First-principles data

RPBE run on individual Mo adatom on a one-atom-thick Ru overlayer lattice-matched to its Mo(110) substrate (remark: not checked against measurements; the added element's arrangement is assumed) finished: hopping diffusion barrier in the easiest direction = 0.622 eV, barrier for exchange with a surface atom = 0.621 eV
RPBE run on isolated Ni_ad on pseudomorphic Ni_2ML/Cu(100) (remark: not checked against measurements; the added element's arrangement is assumed) finished: hopping diffusion barrier in the easiest direction = 0.714 eV, barrier for exchange with a surface atom = 0.670 eV
RPBE run on Mo adatom on Ru(0001) (remark: the same calculation in r2SCAN+rVV10 missed its lab check on barriers) finished: hopping diffusion barrier in the easiest direction = 0.557 eV